{"compound": "bare W(110) versus amorphous Si3N4 with 4.3 NH2 and 4.3 NH per nm²", "system": "initial uptake of (cyclopentadienyl)trimethoxohafnium after the inhibitor bis(dimethylamino)dimethylsilane (100 Pa; a layer with a one-molecule gap in each cell wherever it stays), precursor at 10 Pa", "method": "transition-state theory on rev-vdW-DF2//r2SCAN+rVV10 (no better than guessing on published processes)", "remark": "this method missed its lab check on sticking probabilities; first steps on ideal surfaces, not a film's selectivity; one patch of a glass that a learned potential made; the slab has a lower form; this approach missed its lab check on selectivity; uptake on W(110) may be too high", "log10 of the uptake rate ratio of W(110) to Si3N4 at 150 °C": 5.4, "log10 of the uptake rate ratio of W(110) to Si3N4 at 250 °C": 6.0, "log10 of the uptake rate ratio of W(110) to Si3N4 at 350 °C": 6.5}